tetragonal Al6CoRu5 in P4/mmm, no. 123, neutral Co antisite on the Ru site (site 2 of 3), pure-element reservoirs, 24-atom supercell by r2SCAN → formation energy 0.49 eV
tetragonal ZrHfO4 in I4_1md, no. 109, neutral O vacancy defect (site 1 of 5), pure-element reservoirs, 24-atom supercell by SevenNet-0+D3(BJ) (machine-learned potential) → formation energy 6.31 eV
RuI3 in P-31m, neutral I vacancy, 24-atom cell, I-rich by PET-OMat-S (machine-learned potential) (remark: doubtful: it includes the strain energy of another functional's geometry) → formation energy 1.82 eV
tetragonal GaFe5Ge2 in I4/mmm, no. 139, neutral Ge antisite on the Ga site, pure-element reservoirs, 32-atom supercell by PBEsol → formation energy 0.00 eV
monoclinic Cu9Sc2Ca in C2/m, no. 12, neutral Sc vacancy defect, pure-element reservoirs, 36-atom supercell by HSE06 (remark: doubtful: it includes the strain energy of another functional's geometry) → formation energy 1.45 eV
CaAl2Si2 in P63/mmc, neutral Ca vacancy, 30-atom cell, from the pure elements by r2SCAN → formation energy 3.21 eV
tetragonal Zn4CdTe5 in I-4, no. 82, neutral Te vacancy defect (next to 1 Cd and 3 Zn), pure-element reservoirs, 30-atom supercell by r2SCAN+SOC (remark: doubtful: it includes the strain energy of another functional's geometry) → formation energy 3.05 eV
tetragonal SnGaZn2Pd4 in P4/mmm, no. 123, neutral Zn vacancy defect (14-fold site), pure-element reservoirs, 32-atom supercell by r2SCAN → formation energy 0.57 eV
tetragonal CoLaC in P4_2/mmc, no. 131, neutral Co vacancy defect, pure-element reservoirs, 24-atom supercell by SevenNet-0 (machine-learned potential) → formation energy 1.68 eV
tetragonal Ga2Pd9Ta in P4/mmm, no. 123, neutral Ga antisite on the Ta site, pure-element reservoirs, 48-atom supercell by PET-OMAD-S (machine-learned potential) → formation energy 0.49 eV
WCr4 in I4/m, neutral H interstitial, 25-atom cell, W-rich by HSE06 (remark: doubtful: it includes the strain energy of another functional's geometry) → formation energy 0.26 eV
monoclinic SnGe3Si10 in Cm, no. 8, neutral Ge vacancy defect (site 3 of 3), pure-element reservoirs, 28-atom supercell by PET-MAD-S 1.6 (machine-learned potential) → formation energy 3.33 eV
hexagonal PdNbGe in P-62m, no. 189, neutral Ge vacancy defect (next to 6 Nb and 3 Pd), pure-element reservoirs, 27-atom supercell by r2SCAN+SOC (remark: doubtful: it includes the strain energy of another functional's geometry) → formation energy 2.78 eV
orthorhombic InZnNO in Pca2_1, no. 29, neutral In vacancy defect, pure-element reservoirs, 32-atom supercell by PBEsol → formation energy 6.21 eV
trigonal MoTaCN in P3m1, no. 156, neutral Mo vacancy defect (site 2 of 2), pure-element reservoirs, 32-atom supercell by r2SCAN → formation energy 3.43 eV
tetragonal Sn2AlLa9 in P4/mmm, no. 123, neutral Al antisite on the La site (site 1 of 4), pure-element reservoirs, 24-atom supercell by HSE06 (remark: doubtful: it includes the strain energy of another functional's geometry) → formation energy -0.56 eV
NaBiHf2O6 in Imm2, neutral O vacancy (site 1 of 3), 30-atom cell, from the pure elements by PBEsol → formation energy 5.75 eV
tetragonal GaPdRhBa2 in P4/nmm, no. 129, neutral Pd antisite on the Ga site, pure-element reservoirs, 30-atom supercell by OFR2 (remark: doubtful: it includes the strain energy of another functional's geometry) → formation energy 1.61 eV
Ta2WMoN4 in P3m1, neutral Ta-on-Mo antisite, 32-atom cell, from the pure elements by SevenNet-l3i5 (machine-learned potential) → formation energy -1.68 eV
Ga3AlP2As2 in Amm2, neutral O interstitial, 32-atom cell, from the pure elements by SCAN (remark: doubtful: it includes the strain energy of another functional's geometry) → formation energy -2.23 eV
TiGaAl in I41/amd, neutral Ti-on-Al antisite, 24-atom cell, from the pure elements by PET-OMAD-S (machine-learned potential) → formation energy 0.58 eV
trigonal PbPtAsO6 in P312, no. 149, neutral interstitial Pb, pure-element reservoirs, 27-atom supercell by HSE06 (remark: doubtful: it includes the strain energy of another functional's geometry) → formation energy 0.16 eV
Co2CuO4 spinel, neutral F interstitial, pure-element reservoirs, 28-atom supercell by r2SCAN → formation energy 0.31 eV
Mg2TaAlB8 in P6/mmm, neutral Mg-on-Al antisite, 48-atom cell, from the pure elements by PBEsol → formation energy 0.13 eV